Computed values

Q: What does scalar-relativistic MP2 give for a pair of neutral Ti and Au atoms in vacuum (pair energy minus the sum of the isolated-atom energies, lowest state found) (remark: not checked against measurements)?
A: The interatomic potential at 1.6 Å is 8.768 eV, the interatomic potential at 1.8 Å is 2.206 eV, the interatomic potential at 2 Å is -0.721 eV and the interatomic potential at 2.2 Å is -2.089 eV.

Q: What does scalar-relativistic CCSD(T) give for a pair of neutral Ar and Mn atoms in vacuum (pair energy minus the sum of the isolated-atom energies, lowest state found) (remark: not checked against measurements; less sure, as one determinant describes the pair poorly)?
A: The interatomic potential at 0.2 Å is 8617.7 eV.

Task: estimate the scalar-relativistic LDA result for a pair of neutral F and Zn atoms in vacuum (pair energy minus the sum of the isolated-atom energies, lowest state found) (remark: not checked against measurements).
Answer: interatomic potential at 1 Å 33.17 eV, interatomic potential at 1.1 Å 17.19 eV, interatomic potential at 1.2 Å 7.667 eV, interatomic potential at 1.3 Å 2.130 eV, interatomic potential at 1.4 Å -0.989 eV and interatomic potential at 1.5 Å -2.657 eV

Q: What does scalar-relativistic PBE0 give for a pair of neutral Na and Br atoms in vacuum (pair energy minus the sum of the isolated-atom energies, lowest state found) (remark: not checked against measurements)?
A: The interatomic potential at 1.8 Å is 0.158 eV and the interatomic potential at 2 Å is -2.226 eV.

Q: What does scalar-relativistic MP2 give for a pair of neutral Li and Zr atoms in vacuum (pair energy minus the sum of the isolated-atom energies, lowest state found) (remark: not checked against measurements)?
A: The interatomic potential at 0.8 Å is 70.43 eV, the interatomic potential at 0.9 Å is 46.17 eV, the interatomic potential at 1 Å is 30.27 eV, the interatomic potential at 1.1 Å is 19.83 eV, the interatomic potential at 1.2 Å is 13.09 eV and the interatomic potential at 1.3 Å is 8.824 eV.

Q: What does scalar-relativistic ωB97M-V give for a pair of neutral Na and Fe atoms in vacuum (pair energy minus the sum of the isolated-atom energies, lowest state found) (remark: not checked against measurements)?
A: The interatomic potential at 1.6 Å is 4.159 eV, the interatomic potential at 1.8 Å is 1.820 eV, the interatomic potential at 2 Å is 0.650 eV, the interatomic potential at 2.2 Å is -0.002 eV and the interatomic potential at 2.4 Å is -0.341 eV.

Q: What does scalar-relativistic PBE0 give for a pair of neutral Nb and I atoms in vacuum (pair energy minus the sum of the isolated-atom energies, lowest state found) (remark: not checked against measurements)?
A: The interatomic potential at 2.4 Å is -2.947 eV.

Task: estimate the scalar-relativistic PBE0 result for an isolated pair of neutral Rb and Tc atoms (lowest electronic state found, relative to the separate atoms) (remark: not checked against measurements).
Answer: interatomic potential at 0.3 Å 9767.3 eV, interatomic potential at 0.4 Å 4632.5 eV, interatomic potential at 0.45 Å 3317.9 eV, interatomic potential at 0.5 Å 2365.3 eV, interatomic potential at 0.6 Å 1298.7 eV and interatomic potential at 0.7 Å 777.4 eV

Q: What does scalar-relativistic LDA give for a pair of neutral Zn and Sr atoms in vacuum (pair energy minus the sum of the isolated-atom energies, lowest state found) (remark: not checked against measurements)?
A: The interatomic potential at 2 Å is 4.028 eV, the interatomic potential at 2.2 Å is 2.345 eV, the interatomic potential at 2.4 Å is 1.395 eV, the interatomic potential at 2.6 Å is 0.637 eV, the interatomic potential at 2.8 Å is 0.194 eV and the interatomic potential at 3 Å is -0.049 eV.

Task: estimate the scalar-relativistic Hartree-Fock result for a pair of neutral P and Ge atoms in vacuum (pair energy minus the sum of the isolated-atom energies, lowest state found) (remark: not checked against measurements).
Answer: interatomic potential at 1.8 Å 0.554 eV and interatomic potential at 2 Å -0.879 eV

Q: What does scalar-relativistic Hartree-Fock give for a pair of neutral Be and Sc atoms in vacuum (pair energy minus the sum of the isolated-atom energies, lowest state found) (remark: not checked against measurements)?
A: The interatomic potential at 0.7 Å is 99.31 eV, the interatomic potential at 0.8 Å is 63.18 eV, the interatomic potential at 0.9 Å is 40.22 eV, the interatomic potential at 1 Å is 26.18 eV, the interatomic potential at 1.1 Å is 17.76 eV and the interatomic potential at 1.2 Å is 12.67 eV.

Task: estimate the scalar-relativistic CCSD(T) result for a pair of neutral Sb and Ta atoms in vacuum (pair energy minus the sum of the isolated-atom energies, lowest state found) (remark: not checked against measurements; lacks spin-orbit coupling, which matters here).
Answer: interatomic potential at 1.8 Å 8.349 eV, interatomic potential at 2 Å 1.188 eV, interatomic potential at 2.2 Å -1.843 eV and interatomic potential at 2.4 Å -2.728 eV

Q: What does scalar-relativistic CCSD(T) give for a pair of neutral B and Ta atoms in vacuum (pair energy minus the sum of the isolated-atom energies, lowest state found) (remark: not checked against measurements)?
A: The interatomic potential at 0.15 Å is 10708.5 eV, the interatomic potential at 0.2 Å is 5892.2 eV, the interatomic potential at 0.25 Å is 3574.8 eV, the interatomic potential at 0.35 Å is 1580.6 eV, the interatomic potential at 0.4 Å is 1098.8 eV and the interatomic potential at 0.45 Å is 781.4 eV.

Q: What does scalar-relativistic LDA give for a pair of neutral Ca and Pd atoms in vacuum (pair energy minus the sum of the isolated-atom energies, lowest state found) (remark: not checked against measurements)?
A: The interatomic potential at 0.6 Å is 922.0 eV, the interatomic potential at 0.7 Å is 531.2 eV, the interatomic potential at 0.8 Å is 306.2 eV, the interatomic potential at 0.9 Å is 181.9 eV, the interatomic potential at 1 Å is 111.2 eV and the interatomic potential at 1.1 Å is 68.77 eV.

Q: What does scalar-relativistic PBE0 give for a pair of neutral Mg and Xe atoms in vacuum (pair energy minus the sum of the isolated-atom energies, lowest state found) (remark: not checked against measurements)?
A: The interatomic potential at 1.8 Å is 9.467 eV, the interatomic potential at 2 Å is 5.232 eV, the interatomic potential at 2.2 Å is 2.999 eV, the interatomic potential at 2.4 Å is 1.780 eV, the interatomic potential at 2.6 Å is 1.082 eV and the interatomic potential at 2.8 Å is 0.663 eV.

Q: What does scalar-relativistic ωB97M-V give for a pair of neutral Sc and Os atoms in vacuum (pair energy minus the sum of the isolated-atom energies, lowest state found) (remark: not checked against measurements; lacks spin-orbit coupling, which matters here)?
A: The interatomic potential at 1.6 Å is 1.844 eV, the interatomic potential at 1.8 Å is -1.440 eV and the interatomic potential at 2 Å is -2.532 eV.

Task: estimate the scalar-relativistic ωB97M-V result for an isolated pair of neutral Na and K atoms (lowest electronic state found, relative to the separate atoms) (remark: not checked against measurements).
Answer: interatomic potential at 0.125 Å 10550.3 eV, interatomic potential at 0.15 Å 7731.5 eV, interatomic potential at 0.2 Å 4491.2 eV, interatomic potential at 0.25 Å 2819.4 eV, interatomic potential at 0.3 Å 1894.4 eV and interatomic potential at 0.35 Å 1351.0 eV

Q: What does scalar-relativistic r²SCAN give for a pair of neutral S and Mn atoms in vacuum (pair energy minus the sum of the isolated-atom energies, lowest state found) (remark: not checked against measurements)?
A: The interatomic potential at 0.5 Å is 813.3 eV, the interatomic potential at 0.6 Å is 475.0 eV, the interatomic potential at 0.7 Å is 284.5 eV, the interatomic potential at 0.8 Å is 165.7 eV, the interatomic potential at 0.9 Å is 98.05 eV and the interatomic potential at 1 Å is 60.31 eV.

Q: What does scalar-relativistic CCSD(T) give for an isolated pair of neutral Li and N atoms (lowest electronic state found, relative to the separate atoms) (remark: not checked against measurements)?
A: The interatomic potential at 1.2 Å is 2.170 eV, the interatomic potential at 1.3 Å is 0.581 eV, the interatomic potential at 1.4 Å is -0.384 eV and the interatomic potential at 1.5 Å is -0.932 eV.

Task: estimate the scalar-relativistic LDA result for a pair of neutral Ar and Ge atoms in vacuum (pair energy minus the sum of the isolated-atom energies, lowest state found) (remark: not checked against measurements).
Answer: interatomic potential at 1.1 Å 65.21 eV, interatomic potential at 1.2 Å 43.31 eV, interatomic potential at 1.3 Å 28.62 eV, interatomic potential at 1.4 Å 18.85 eV, interatomic potential at 1.5 Å 12.40 eV and interatomic potential at 1.6 Å 8.132 eV

Q: What does scalar-relativistic MP2 give for a pair of neutral Na and Re atoms in vacuum (pair energy minus the sum of the isolated-atom energies, lowest state found) (remark: not checked against measurements)?
A: The interatomic potential at 0.7 Å is 374.9 eV and the interatomic potential at 0.8 Å is 230.2 eV.

Q: What does scalar-relativistic Hartree-Fock give for an isolated pair of neutral P and Cu atoms (lowest electronic state found, relative to the separate atoms) (remark: not checked against measurements)?
A: The interatomic potential at 0.5 Å is 839.7 eV, the interatomic potential at 0.6 Å is 487.7 eV, the interatomic potential at 0.7 Å is 277.5 eV, the interatomic potential at 0.8 Å is 157.8 eV, the interatomic potential at 0.9 Å is 93.31 eV and the interatomic potential at 1 Å is 57.69 eV.

Q: What does scalar-relativistic PBE0 give for a pair of neutral Rh and Tl atoms in vacuum (pair energy minus the sum of the isolated-atom energies, lowest state found) (remark: not checked against measurements)?
A: The interatomic potential at 0.4 Å is 8149.3 eV, the interatomic potential at 0.45 Å is 5682.8 eV, the interatomic potential at 0.5 Å is 4082.6 eV, the interatomic potential at 0.6 Å is 2260.3 eV, the interatomic potential at 0.7 Å is 1304.6 eV and the interatomic potential at 0.8 Å is 768.0 eV.

Task: estimate the scalar-relativistic Hartree-Fock result for an isolated pair of neutral Ru and Au atoms (lowest electronic state found, relative to the separate atoms) (remark: not checked against measurements).
Answer: interatomic potential at 1.5 Å 31.23 eV, interatomic potential at 1.6 Å 21.24 eV, interatomic potential at 1.8 Å 8.919 eV, interatomic potential at 2 Å 3.309 eV, interatomic potential at 2.2 Å 0.840 eV and interatomic potential at 2.4 Å -0.204 eV